formula; symmetry; method; result
K₂NaPaSe₄; P2/m, monoclinic; r²SCAN+rVV10; "number of electrons in occupied 3p states per K atom 6.0; DOS-weighted average of E − E_VBM over occupied K 3p states -13.18 eV; number of electrons in occupied 6d states per Pa atom 2.7; number of electrons in occupied 5f states per Pa atom 1.7; DOS-weighted average of E − E_VBM over occupied Pa 5f states -0.94 eV; number of electrons in occupied 4p states per Se atom 4.7"
magnesium indium telluride (MgIn₂Te₄); I4̄, tetragonal; r²SCAN shifted to the HSE06 gap with spin–orbit coupling; "calculated optical absorption onset relative to Eg 0.08 eV; optical absorption edge at 10 μm⁻¹ (direct transitions only) 2.46 eV; direct absorption coefficient at 589 nm 2.8 per μm; ideal PCE at 0.5 μm absorber thickness (direct transitions only) 25.3 %"